First-principles data

At the PBEsol level, In5AlP4As2 [Cm] shows a formation energy of -0.3 eV per atom.

At the PBE level, full-Heusler MnRu₂Si (remark: not the ground state; doubtful: it includes the strain energy of another functional's geometry) shows a formation energy of -0.4 eV per atom.

At the PBEsol level, TaFe2 [Fd-3m] shows a formation energy of -0.3 eV per atom. When TaFe2 (P63/mmc) is measured, the formation enthalpy is -57.8 kJ/mol.

According to optB88-vdW, SnZr₂WTe₈ [P3m1] has a formation energy of -0.4 eV per atom.

According to SevenNet-0 (machine-learned potential), NiCu5 [C2/m] has a formation energy of 0.0 eV per atom.

At the PBE level, a sheet of Mo3Se2S4 shows a formation energy of -0.8 eV per atom.

At the PBE+D3 level, ordered Si₁.₅Ge₀.₅C [Imm2] shows a formation energy of 0.1 eV per atom.

At the r2SCAN level, TaVSi₄ [P2] shows a formation energy of -0.4 eV per atom.

At the LAK level, ReRu [Pm3̄m] (remark: doubtful: it includes the strain energy of another functional's geometry) shows a formation energy of 0.5 eV per atom.

According to MS2, ordered AlP₀.₅As₀.₅ [R3m] (remark: doubtful: it includes the strain energy of another functional's geometry) has a formation energy of -0.7 eV per atom.

At the PBE level, NbTaTi₂Si₄ [Pmm2] (remark: doubtful: it includes the strain energy of another functional's geometry) shows a formation energy of -0.4 eV per atom.

According to SevenNet-0+D3(BJ) (machine-learned potential), BaSrZr2O6 [Cmmm] has a formation energy of -3.3 eV per atom.

At the PBEsol level, a two-dimensional structure of Bi₂SSe₂ shows a formation energy of -0.4 eV per atom.

According to PBE, ordered Cd₀.₇₅Hg₀.₂₅Te [R3m] has a formation energy of -0.4 eV per atom.

At the PBEsol level, AgNaSe [Pnma] (remark: doubtful: it includes the strain energy of another functional's geometry) shows a formation energy of -0.6 eV per atom.

According to PBEsol, Ce₂TiO₆ [P3̄m1] has a formation energy of -3.2 eV per atom.